We ran DFT-PBE on Cr3Re2 [I4/mmm] and found that its total magnetic moment per atom is 0.0 Bohr magnetons per atom.